First-principles data

When an In-on-Si substitution in MgNi<sub>2</sub>Si<sub>2</sub> (No. 139) (1 in 10) is calculated with TM (remark: doubtful: it includes the strain energy of another functional's geometry), the energy of substitution is 1.7 eV.
When the (11-20) face of Br<sub>6</sub>CdCsY (No. 149) (14.3 Å film) is calculated with vdW-DF-cx, the E<sub>vac</sub> − E<sub>VBM</sub> is 6.9 eV.
When TaWS3Se (Cm) is calculated with r2SCAN+D3(BJ), the N(E) within ~0.2 eV of E<sub>F</sub> is 0.440 states/eV per atom.
When Ba2Mn2CoNiP4 (C222) is calculated with r2SCAN, the N(E) within ~0.4 eV of E<sub>F</sub> is 0.480 states/eV per atom, the Hill-averaged shear modulus G<sub>H</sub> is 61.05 GPa, the Hill Young's modulus E<sub>H</sub> is 150.9 GPa, the E<sub>mix</sub> (ref. BaMnCoP<sub>2</sub> and BaMnNiP<sub>2</sub>, both I-4m2) is -8.175 meV/atom, the Poisson's ratio ν<sub>H</sub> in the Hill approximation is 0.236 and the polycrystalline longitudinal elastic wave velocity v<sub>l</sub> is 5.532 km s⁻¹.
We ran optB86b-vdW on Mg6SSe5 (C2/m) (remark: doubtful) and found that its CBM effective mass is 0.30 m_e.
We ran HSE06 on a neutral vacancy on the Sc sublattice (site 1 of 2) in N<sub>2</sub>ScY (No. 12) (32-atom cell) (remark: doubtful: the moment doesn't fit the electron count, so bands are partly filled on this k-mesh) and found that its computed largest E<sub>g</sub> near the Fermi energy is 0.814 eV, its computed electronic gap between occupied and empty levels is 0.000 eV, its net spin magnetization integrated over the cell is 2 μB and its maximum spin magnetic moment on a single atom is 0.635 μB.
We ran MACE-MPA-0 (machine-learned potential) on Al<sub>6</sub>Cu<sub>3</sub>Ni (No. 38) and found that its V/N is 14 Å^3/atom.
We ran r2SCAN on a neutral vacancy on the Zn sublattice (site 3 of 8) in SeTe<sub>7</sub>Zn<sub>8</sub> (No. 156) (48-atom cell) (remark: doubtful: the moment doesn't fit the electron count, so bands are partly filled on this k-mesh) and found that its net spin magnetization integrated over the cell is 1.236 μB and its maximum spin magnetic moment on a single atom is 0.193 μB.